Simulation summary

| Compound | Symmetry | Method | Modulus of rigidity [GPa] | Young's modulus (Y) [GPa] | Poisson's ratio | Mass per unit volume [g/cc] | Bulk modulus −V(∂P/∂V) [GPa] | Universal anisotropy factor A<sub>U</sub> | experiment |
|---|---|---|---|---|---|---|---|---|---|
| AgLaO<sub>2</sub> | R-3m, rhombohedral | r²SCAN | 23.1 | 64.4 | 0.39 | 5.95 | 98.3 | 5.2 | - |
| C<sub>18</sub>H<sub>22</sub>N<sub>2</sub>O<sub>6</sub> | C2, monoclinic | r²SCAN+rVV10 | 4.7 | 12.5 | 0.33 | 1.39 | 11.6 | 1.1 | - |
| beta-Pb3(PO4)2 | R-3m | r²SCAN+rVV10 | 14.4 | 40.8 | 0.42 | 7.78 | 83.5 | 13 | bulk modulus = 43.93 GPa (trigonal high-pressure phase, 298 K, fit to data at 1.8-6 GPa, extrapolated to zero pressure, compression); Pb3(PO4)2 (low-temperature monoclinic, C2/c): density = 7.38 g/cm³ (single crystal, directly measured density) |
| CuRh<sub>2</sub>Sb | I4/mmm, tetragonal | r²SCAN | 68.2 | 184 | 0.35 | 11.1 | 201 | 1.3 | - |
| SrGeV<sub>2</sub>O<sub>8</sub> | P-3, trigonal | r²SCAN | 34.7 | 79.5 | 0.15 | 3.98 | 31.5 | 1.6 | - |
| MoPrO<sub>4</sub>Br | P-1, triclinic | r²SCAN | 19.8 | 52.7 | 0.33 | 4.66 | 46.7 | 4.1 | - |
| In<sub>2</sub>ZnPt<sub>2</sub>NiZr<sub>3</sub> | Amm2, orthorhombic | r²SCAN | 69.6 | 180 | 0.30 | 10.3 | 147 | 0.22 | - |
| WLaO<sub>4</sub>Cl | Pnma, orthorhombic | r²SCAN | 25.3 | 68.3 | 0.35 | 6.26 | 73.1 | 8.5 | - |